Calculated properties

The vacancy–La complex (v_{O}–La_{Al}) in α-alumina (charge +1, spin 1/2, about C1 symmetry, nucleus: O with 4 Al at 1.81 to 1.98 Å, 1.81 Å from the atom with the most spin) was studied in DFT-HSE06, where its ¹⁷O A_iso equals -19.0 MHz, its ¹⁷O anisotropic HFCC A_aniso (A∥ = A_iso + 2A_aniso) equals -3.44 MHz, its e²qQ/h for ¹⁷O equals 2.43 MHz, its asymmetry of the EFG tensor equals 0.61, its net unpaired spin inside the atomic Voronoi polyhedron equals 0.025 electrons and its s-orbital spin population in the atom's PAW sphere equals 0.002 electrons. The Si–Si complex (Si_{Hf}–Si_{Hf}) in HZO (space group #7) (polar orthorhombic phase, Hf and Zr in alternate (001) planes, charge -1, spin 1/2, about C1 symmetry, nucleus: O with 2 Zr at 2.09 to 2.31 Å and 2 Hf at 2.18 to 2.27 Å, 3.91 Å from the atom with the most spin) was studied in PBEsol on HSE06 geometries (remark: this charge is never the stable one), where its ¹⁷O A_iso equals -4.13 MHz, its ¹⁷O anisotropic HFCC A_aniso (A∥ = A_iso + 2A_aniso) equals -1.59 MHz, its e²qQ/h for ¹⁷O equals -1.13 MHz and its net unpaired spin inside the atomic Voronoi polyhedron equals 0.024 electrons.